Q: What does HSE06 ΔSCF on r2SCAN+rVV10 geometries give for a surface Al atom (bonded to 5 O, and to Cl of the adsorbate; 2.0 Å below the adsorbate-free surface's top heavy atom) beside the adsorbed product of the step O-H* + HfCl4 → O-HfCl3* + HCl on amorphous Al2O3 with a surface OH density of 7.2 nm⁻² (at a coverage of 0.90/nm²) (remark: its lab check passed, but had no case like this; one small patch, and a learned potential made the glass; the surface is metastable, as it has a lower form; the product may have lower forms)?
A: The aluminum 2p3/2 core-electron binding energy shift (ΔCEBE) from the same level in the substrate is 0.49 eV.